First-principles data

- Mg$_{4}$CdSe$_{5}$ (Cmc2$_{1}$): HSE06 computed band gap 3.20 eV